Simulation summary

## BaPd4As3 in P4/mmm
r²SCAN results
unscreened intraband plasma energy: 4.20 eV
minimum Drude plasma frequency over polarization directions: 1.85 eV
position of the lowest plasmon resonance: 12.95 eV
quasi-static Q_LSPR (−ε_1/ε_2) at 633 nm: 0.74
opaque-surface solar absorptance α_sol: 41 %
luminous transmittance of a 10 nm thick film: 42 %

## monoclinic Pd₈Si₂P in C2/m, monoclinic
r²SCAN results
σ_abs/V for a small spherical nanoparticle in water at λ = 400–700 nm: 17 μm²/μm³
σ_abs/V for a small spherical nanoparticle in water at λ = 700–1350 nm: 6.2 μm²/μm³

## hexagonal La₃IrPt₂Sn₃ in P6̄2m, hexagonal, Sn-119 Moessbauer spectrometry
r²SCAN results
Sn isomer shift relative to CaSnO₃ or SnO₂: 1.76 mm/s
Sn Mössbauer ΔE_Q: 0.82 mm/s
zz component of the Sn electric-field-gradient tensor in its principal axis system: -9.30 ×10²¹ V/m²
electric field gradient asymmetry η at the tin nucleus: 0.63

## rhombohedral K₂TlAl₃F₁₂ in R3̄m, rhombohedral
r²SCAN results
⟨q_Bader⟩(K): 0.93 e
⟨q_Bader⟩(Tl): 0.89 e
⟨q_Bader⟩(Al): 2.64 e
⟨q_Bader⟩(F): -0.89 e